Calculated properties

compound	case	method	remark	mean cation Bader charge in cation plane 1 [e]	mean cation Bader charge in cation plane 2 [e]	mean cation Bader charge in cation plane 3 [e]	mean cation Bader charge in cation plane 4 [e]	mean cation Bader charge in cation plane 5 [e]	mean cation Bader charge in cation plane 6 [e]
TiN/o-ZrO₂/TiN stack in short circuit ((001)-oriented Pca2_1 film, Ti-terminated (111) electrodes)	8 cation planes thick, rock-salt TiN strained to fit the film, abrupt single-domain model, polarization counted from cubic fluorite, with 1/2 O added for each outermost cation at its top interface, polarized toward the top interface, planes counted from the interface that the polarization points away from	r²SCAN+rVV10	not checked against measurements	2.21	2.67	2.68	2.68	2.68	2.65
(111)-oriented polar orthorhombic Hf₀.₅Zr₀.₅O₂ (space group Pca2_1) between short-circuited (0001)-oriented ruthenium electrodes	6 cation planes thick, ordered alloy, hcp Ru strained to fit the film, abrupt single-domain model, polarization counted from cubic fluorite, with Hf in place of all the outermost cations at its top interface, polarized away from the top interface, planes counted from the interface that the polarization points away from	r²SCAN+rVV10	not checked against measurements	2.57	2.67	2.67	2.67	2.67	2.52